the second transition state in the aqueous cleavage of the Hf-N bond of Hf(NH2)3-NHHf(NH2)3 (a cluster model of a nitrogen-rich nitride of Hf) by HF with H3O⁺ (3 further explicit waters, etchant at 1 mol/L, its parts already together, a path on which the metal first binds the new group; at this point: Hf-N breaks) was studied in ωB97M-V/SMD//B3LYP-D4, where its Wiberg bond index of the Hf–N bond to the leaving group equals 0.09, its partial charge on the central Hf from IAO population analysis equals 1.72 e and its IAO partial charge of the leaving nitrogen atom equals -0.98 e.
Within PBEsol + Landauer transport, C substituting for Si at the Σ11 (113)[1-10] symmetric tilt grain boundary in fluorite CoSi2 (areal solute density 1.07 atoms/nm²) (remark: the same calculation in r2SCAN missed its lab check on pure metals' clean boundaries) is found to have a change in specific resistance relative to the clean grain boundary of 0.080 fΩ m², an areal resistance of 1.93 fΩ m², a mean electron reflection probability of 61.0 % and a Landauer conductance per unit area of 0.3159 ×10¹⁵ S/m².
the gas-phase dissociation MgEt2⁻ → MgEt + C2H5⁻ was studied in ωB97M-V//ωB97X-D3(BJ) (remark: not checked against measurements), where its fragmentation energy at 0 K equals 2.68 eV.
Within r²SCAN-D4/SMD//B3LYP-D4, the aqueous cleavage of the Si-O bond of SiF-O at a corner of the cage Si4O6, whose other corners bear H (a cluster model of SiO2) by H3PO4 (3 additional explicit water molecules, 1 M etchant, associative mechanism) (remark: this method missed its lab check) is found to have a G(reactant complex) − G(separated reactants) at 25 °C of 27.0 kJ/mol, a Gibbs free energy of the first transition state (Si-O bond formation) relative to the separated reactants at 25 °C of 32.5 kJ/mol, a free energy of intermediate 1 (adduct) at 25 °C with respect to the separated reactants of 17.5 kJ/mol, a Gibbs energy of the Si–O bond-forming transition state (TS2) at 25 °C measured from the reactants at infinite separation of 27.7 kJ/mol, a relative Gibbs energy of the adduct INT2 (25 °C, separated reactants as zero) of 5.1 kJ/mol and a Gibbs free energy of the third intermediate (adduct) relative to the separated reactants at 25 °C of 15.4 kJ/mol.
Within r²SCAN-D4//ωB97X-D3(BJ), the gas-phase dissociative electron attachment e⁻ + ZnMe(OMe) → ZnMe⁻ + OCH3 (remark: not checked against measurements) is found to have a reaction threshold energy from thermochemistry at 0 K of 2.79 eV.
Within transition-state theory on rev-vdW-DF2//r²SCAN+rVV10, the reaction [C5H6O2]H* + RuCp2 → [C5H6O2]Ru(C5H5)* + CpH (RuCp2 = bis(cyclopentadienyl)ruthenium) at a full inhibitor layer of acetylacetone (enol) (bound by Hacac → C5H7O2* + ½ H2; 2.5 per nm²) on bare Ru(0001) (1.57 nm² cell, gas at 10 Pa) (remark: not checked against measurements; the product can fall back, so it assumes a further step that takes 1 s; with estimated vibrations) is found to have a log10 of the net rate per site in s⁻¹ at 150 °C, ignoring competing reactions of -23.2, a log10 of the net rate per site in s⁻¹ at 250 °C, ignoring competing reactions of -18.6 and a log10 of the net rate per site in s⁻¹ at 350 °C, ignoring competing reactions of -15.1.
wurtzite AlN alloyed with Zn and Hf at 8.33% and 8.33% of the cation sites, respectively ((0001) layer biaxially strained by -1%, one Al40Zn4Hf4N48 quasirandom cell, no configurational averaging) was studied in DFT-PBEsol (remark: not checked against measurements), where its lattice parameter a equals 3.137 Å and its c equals 5.049 Å.
Within r²SCAN+rVV10, the reaction Al* + 3 F* + 3 HCOOH(g) → Al vacancy + Al(HCOO)3(g) + 3 HF(g) at a top Al atom (originally bonded to 5 F) on α-AlF3(01-12) at its fivefold site (1.92 nm² cell) (remark: this method missed its lab check on which materials etch) is found to have an energy of the overall reaction per atom removed of 5.49 eV.
An In atom (with a share of the trapped electrons; neighbours O at 2.10, 2.18 and 2.20 Å; nearest metal Zn at 2.66 Å; 2.08 Å from the defect) at an O vacancy (charge 0; the missing O was bonded to 2 Ga and 1 Zn; nearest metals In at 2.1 Å, Zn at 2.1 Å, Ga at 2.2 Å, Ga at 2.9 Å and In at 3.2 Å) in a-InGaZnO4 was studied in HSE06 ΔSCF on r²SCAN geometries (remark: not checked against measurements; a learned potential made the glass), where its E_B(In 3d) − ⟨E_B(In 3d, defect-free film)⟩ equals -0.77 eV.
Within ωB97X-D3(BJ), gaseous Te(iPr)F⁻ (doublet, anion of: fluoro(isopropyl)tellurium) is found to have a charge on the Te atom from Hirshfeld population analysis (HPA) of -0.24 e, a Hirshfeld charge q(iPr) of -0.28 e, a charge on the F atom from Hirshfeld population analysis (HPA) of -0.48 e, a Te Hirshfeld spin population of 0.74, a Hirshfeld spin population on the isopropyl ligand of 0.07 and a F Hirshfeld spin population of 0.18.
Within r²SCAN on r²SCAN+rVV10 geometries, a free-standing (011) film of 8 cation layers cut from polar orthorhombic (Pca21) ZrO2 (polar axis c, with 1 × (F⁻ added on the positive face and H⁺ added on the negative face) per 38 Å² cell) (remark: not checked against measurements; sensitive to the arrangement of H) is found to have an E_vac at the face with positive polarisation charge referenced to E_vac at the face with negative polarisation charge of 2.39 eV.
one Fe atom on free-standing monolayer 1H-WS2 with two neighbouring S vacancies in the upper face (where it lands from below) was studied in r²SCAN+rVV10 (remark: this method missed its lab check), where its signed height from the midplane of the layer, positive above equals -2.64 Å.